DFT results

1. antipolar orthorhombic Pbca HfO₂ with a silicon cation fraction of 6.25%, polar-phase (001) in-plane lattice, ε∥ = +3%, this phase in its lowest-energy epitaxial orientation, single quasirandom Hf₃₀Si₂O₆₄ supercell: r²SCAN+rVV10 (remark: not checked against measurements) minimum pseudocubic lattice parameter 4.866 Å, second-longest pseudocubic lattice parameter 5.137 Å, largest pseudocubic lattice parameter 5.428 Å
2. 4H-carborundum, V_C defect, 4H polytype, charge -1, spin 1/2, on the quasi-cubic site of C, about Cs symmetry, nucleus: C with 4 Si at 1.87 to 1.95 Å, 3.54 Å from the atom with the most spin, mean of 2 alike: r²SCAN on HSE06 geometries (remark: in a test radical the isotropic part was over 25% off the all-electron value) isotropic HFCC for ¹³C 24.0 MHz, dipolar part of the ¹³C hyperfine interaction, (A∥ − A_iso)/2 3.21 MHz
3. wurtzite zinc monoxide (No. 186), Si_Zn–Sn_Zn center, charge +2, atom: Sn with 4 O at 2.10 to 2.58 Å, part of the defect: r²SCAN ΔSCF (remark: such values missed their lab check, which had only other elements) Sn 3d binding energy minus that of tin substituting for zinc in charge state +2 -1.49 eV, initial-state contribution to the Sn 3d core-level shift relative to substitutional Sn on the Zn site in charge state +2 -1.17 eV, core-hole screening contribution to the Sn 3d binding-energy shift with respect to substitutional Sn_Zn with charge +2 -0.32 eV
4. corundum (aluminium oxide), Si_Al defect, q = -1: DFT (r2SCAN) d(Si–O) to the closest O atom 1.82 Å, k_stretch(Si–O) for the nearest O 5.0 eV/Å², 2nd shortest Si-O interatomic distance around Si 1.87 Å, Si–O stretching force constant for the 2nd nearest O atom 2.9 eV/Å², distance between Si and its 3rd closest O neighbor 2.02 Å, Si–O stretching force constant for the 3rd nearest O atom -0.1 eV/Å²